Calculated properties

Calculations on an adsorbed W monomer on Ge(100)-(2×1) with one H at each end of every surface dimer (surface reaction allowed) with HSE06+D3(BJ)//r²SCAN+rVV10 (remark: the same calculation in r2SCAN+rVV10 missed its lab check; an atom lies within the surface; it reacts with the surface, and a lower structure may well be missing) yield a binding energy against the free atom (positive if bound) of 5.25 eV. Calculations on Cl-doped wurtzite CdSe (P6₃mc) with 6.25% of the Se sites replaced by Cl (1.1×10²¹ cm⁻³) (periodic dopant array, charge state q = 0, cell fixed to the undoped r2SCAN+rVV10 lattice, no SOC) with r²SCAN (remark: the same calculation in HSE06 missed its lab check) yield a Fermi level above the valence band edge of 2.436 eV, a rise of the absorption edge of 1.374 eV, an optical effective mass of the electrons of 0.479 m_e and a unscreened plasma energy of 1.78 eV. Calculations on rock salt Al0.75Sc0.25N with P on 4.17% of the anion sites (zero pressure, one Al$_{36}$Sc$_{12}$P$_{2}$N$_{46}$ SQS) with r²SCAN+rVV10 (remark: this method missed its lab check) yield an energy relative to the wurtzite phase of 244.8 meV per formula unit. Calculations on an O atom (neighbours Ga at 1.90 Å (which has 5 O), Ga at 1.98 Å (4 O), In at 2.11 Å (5 O), Zn at 2.20 Å (5 O); 2.47 Å from the defect) at an O vacancy (charge 0; the missing O was bonded to 2 In and 2 Ga; nearest metals Ga at 1.6 Å, In at 1.8 Å, In at 2.5 Å, Ga at 2.8 Å and Zn at 2.9 Å) in amorphous In-Ga-Zn oxide (In:Ga:Zn = 2:3:1) (1 eV broadening, energy scale calibrated to ZnO's measured peak) with r²SCAN with half a core hole (remark: not checked against measurements; a learned potential made the glass) yield a peak cross-section of the O K-edge absorption (1st of 4 peaks) of 1.16 Mb, a peak cross-section of the O K-edge absorption (2nd of 4 peaks) of 1.00 Mb, a peak cross-section of the O K-edge absorption (3rd of 4 peaks) of 1.07 Mb and a peak cross-section of the O K-edge absorption (4th of 4 peaks) of 0.38 Mb.